When a N_B-C_B pair in h-boron nitride (P63/mmc) (at the measured lattice, charge 0, spin 1/2, about C1 symmetry, nucleus: B with 3 N at 1.43 to 1.44 Å, 2.42 Å from the atom with the most spin, the higher in isotropic coupling's size of 2 such) is calculated with HSE06 (remark: in a test radical the isotropic part was over 25% off the all-electron value), the boron-11 hyperfine tensor eigenvalue closest to zero is 13.8 MHz, the principal ¹¹B hyperfine coupling constant with the second-largest absolute value is 15.0 MHz, the principal ¹¹B hyperfine coupling constant with the largest absolute value is 22.7 MHz and the core-polarization contribution to the ¹¹B isotropic hyperfine coupling constant is -1.56 MHz.